isolated slab with 8 metal-atom layers built from bulk P42/nmc HfO2 in the (101) orientation, indices for (a, b, c) = (3.6, 3.6, 5.2) Å, 4 H2O(ads) per 45 Å² on each side by r2SCAN+rVV10 (remark: not checked against measurements; it may have no barrier to the lower form; only metastable) -> effective coordination number in cation layer 1 (counted from the surface, mean of both faces) 6.1, effective coordination number in cation layer 2 (counted from the surface, mean of both faces) 6.6, effective coordination number in cation layer 3 (counted from the surface, mean of both faces) 6.7, effective coordination number in cation layer 4 (counted from the surface, mean of both faces) 6.7
free-standing (100) slab of antipolar orthorhombic (Pbca) Hf0.5Zr0.5O2 with 6 cation layers, 1 O replaced (2 Cl for each) per 27 Å² surface cell per side, layer-by-layer Hf/Zr ordering, indices of the 10.0 × 5.2 × 5.1 Å bulk cell by r2SCAN+rVV10 (remark: not checked against measurements) -> effective coordination number in cation layer 1 (counted from the surface, mean of both faces) 6.2, effective coordination number in cation layer 2 (counted from the surface, mean of both faces) 6.8, effective coordination number in cation layer 3 (counted from the surface, mean of both faces) 6.8